Calculated properties

Calculations on BaC2O4·H2O (C2/m) with DFT-PBE yield a magnetic moment of 0.0 μB per atom.